DFT results

| formula | system | theory | remark | result |
|---|---|---|---|---|
| fcc Cu(100) with 3.9 × 10¹⁴ O atoms/cm², randomly deposited and annealed | average of 2 samples, 102 Å² surface supercell | PBEsol + Boltzmann transport | the same calculation in r2SCAN missed its lab check; the samples are probably one ordered structure | diffusivity of surface scattering, 1 - p (0 if perfectly specular) 0.674; thickness-normalised excess resistivity Δρ·d for one surface of a thick film 7.73 μΩ cm nm |
| hcp Ru(10-10) with an ordered adlayer of one O atom per primitive surface cell | cut with its top layer 0.78 Å above the next, primitive surface cell | PBEsol + Boltzmann transport | the same calculation in r2SCAN missed its lab check; the layer's order was imposed; the layer has no moiré or disorder to scatter from | diffusivity of surface scattering, 1 - p (0 if perfectly specular) 0.457; one surface's contribution to (ρ − ρ0)d in a thick film, averaged over all current directions 3.10 μΩ cm nm; one surface's contribution to (ρ − ρ0)d in a thick film with current along [12̄10] 3.49 μΩ cm nm; one surface's contribution to (ρ − ρ0)d in a thick film with current along [0001] 2.70 μΩ cm nm |
| bcc W(100) roughened by 0.75 monolayer of its own atoms on random lattice sites | average of 2 samples, 161 Å² surface supercell | PBEsol + spin-orbit coupling + Boltzmann transport | the same calculation in r2SCAN missed its lab check; the bare face reconstructs in this cell | diffusivity of surface scattering, 1 - p (0 if perfectly specular) 0.715; thickness-normalised excess resistivity Δρ·d for one surface of a thick film 14.46 μΩ cm nm |
| clean, flat bcc Mo(210) surface | primitive surface mesh | PBEsol + Boltzmann transport | the same calculation in r2SCAN missed its lab check | diffusivity of surface scattering, 1 - p (0 if perfectly specular) 0.759; one surface's contribution to (ρ − ρ0)d in a thick film, averaged over all current directions 8.70 μΩ cm nm; one surface's contribution to (ρ − ρ0)d in a thick film with current along [001] 8.20 μΩ cm nm; one surface's contribution to (ρ − ρ0)d in a thick film with current along [12̄0] 9.20 μΩ cm nm; degree of diffuse electron scattering 1 - p without relaxation (0 when purely specular) 0.703; slope of film resistivity versus inverse thickness per surface, thick-film limit, if surface scattering were fully diffuse 11.46 μΩ cm nm |
| face-centered cubic Rh(110) with one adsorbed O atom in each surface cell | surface area per cell: 123 Å² | r2SCAN + Boltzmann transport | this method missed its lab check | diffusivity of surface scattering, 1 - p (0 if perfectly specular) 0.596; one surface's contribution to (ρ − ρ0)d in a thick film, averaged over all current directions 3.56 μΩ cm nm; one surface's contribution to (ρ − ρ0)d in a thick film with current along [11̄0] 2.92 μΩ cm nm; one surface's contribution to (ρ − ρ0)d in a thick film with current along [001] 4.21 μΩ cm nm; diffuse surface scattering cross section per defect 10.9 Å²; added resistivity × thickness versus the clean surface, scaled to one defect per nm² 0.65 μΩ cm nm |